As1 Bi1 Ca2 Ga1 [P2_1/m] / r²SCAN+rVV10 / intraband plasma frequency 2.21 eV / Fermi-surface rms average of v_F 3.49 ×10⁵ m/s / product of resistivity and mean free path 38.2 ×10⁻¹⁶ Ω m² / smallest principal plasma frequency 1.42 eV / ω_p,max 3.02 eV / figure of merit ρλ along the optimal transport axis 22.5 ×10⁻¹⁶ Ω m²
F6 Mn1 Sc1 Tl1 [P312] / r²SCAN+U / in-plane (ab) electron effective mass 0.73 m0 / m_e*[001] 0.67 m0